Y3AgIn5 (space group P-62m) by r²SCAN -> number of electrons in occupied 4d states per Y atom 2.0, mean energy of the filled yttrium 4d states measured from the Fermi level -2.07 eV, number of electrons in occupied 4d states per Ag atom 9.7, mean energy of the filled silver 4d states measured from the Fermi level -5.66 eV, number of electrons in occupied 5s states per In atom 1.1, mean energy of the filled indium 5s states measured from the Fermi level -6.22 eV